Simulation summary

WNi₇ in Fm3̄m by r2SCAN (remark: doubtful) -> largest single-site spin moment (m_max) 0.874 μ_B
Ga₂AlNP₂ in P3m1 by SevenNet-0 (machine-learned potential) -> Voigt–Reuss–Hill shear modulus 29.72 GPa, VRH Young's modulus 79.73 GPa, c11 122.6 GPa, c12 73.36 GPa, c13 56.10 GPa, c33 136.7 GPa